DFT results

r2SCAN with spin–orbit coupling run on BaHfN2 in P4/nmm, free carriers (electrons) finished: (PF/τ)_max (600 K, abs(S) ≥ 100 μV/K) = 15 ×10¹⁰ W/(m K² s), (PF/τ)_max (900 K, abs(S) ≥ 100 μV/K) = 32 ×10¹⁰ W/(m K² s)